Compound; Symmetry; System; Functional; Remark; Result
LaAl2C2; P-3m1; neutral C interstitial, 30-atom cell, from the pure elements; PBEsol; -; E_f 2.4 eV
tetragonal AsBaCuS4; I-4, No. 82; neutral vacancy on the arsenic sublattice, supercell size: 28 atoms; PBEsol; doubtful: the moment doesn't fit the electron count, so bands are partly filled on this k-mesh; "total spin magnetic moment of the cell 0.887 μ_B; largest on-site spin moment 0.130 μ_B"
monoclinic LuSi4Y3; Cm, No. 8; -; mBEEF; -; E_form -0.8 eV/atom
L12 Pt3Sn; Pm-3m; Al substituting for Pt, 1 in 24; LDA; doubtful: it includes the strain energy of another functional's geometry; ΔE_sub -0.5 eV